{"compound": "Tl2Cu2GeTe4", "space_group": "Fmm2", "method": "r2SCAN meta-GGA", "calculated band gap [eV]": 0.1}
{"compound": "Sr3Zr4Sn(AsO4)8", "space_group": "Cm", "method": "r²SCANh", "net moment [μB/atom]": 0.0}